Simulation summary

Within LC-ωPBE, an unsaturated bond on a C atom bonded to three Si atoms, close to the interface of SiO2 on the polar faces of 4H-SiC, model 4 (0.8 Å into the 4H-SiC from interface 2, the C face, (000-1), of 4H-SiC against SiO2, total charge 0, reaction: C• + H2 → C-H + H) (remark: one path at one site in one model; the reactants have a lower arrangement; the same calculation in HSE06 missed its lab check) is found to have a ΔEIS vs. DB⁰ + H2(g) of 0.90 eV. an unsaturated Si bond with three Si back-bonds near the SiO2/Si0.75Ge0.25(001) interface, Si0.75Ge0.25 being strained to Si (0.8 Å into the Si0.75Ge0.25 from interface 2, total charge 0, reaction: Si• + H2 → Si-H + H) was studied in LC-ωPBE (remark: one path at one site in one model; the released atom ends up bonded, not free; an end point may not be fully relaxed; the same calculation in HSE06 missed its lab check), where its ΔEIS vs. DB⁰ + H2(g) equals 0.30 eV, its TS energy referenced to the separated reactants, neutral dangling bond and gas-phase H2 equals 1.45 eV and its reaction energy referenced to isolated reactants, with the products fully separated equals 1.03 eV. a Ga dangling bond back-bonded to three N atoms near the interface of Si3N4 on the polar faces of Al0.25Ga0.75N (0.6 Å into the Al0.25Ga0.75N from interface 1, the metal face, (0001), of Al0.25Ga0.75N against Si3N4, total charge 0, reaction: Ga• + H2 → Ga-H + H) was studied in DFT (r2SCAN) (remark: one path at one site in one model; the released atom ends up bonded, not free; an end point may not be fully relaxed; the path dips below its start; not checked against measurements), where its ΔEIS vs. DB⁰ + H2(g) equals 0.71 eV.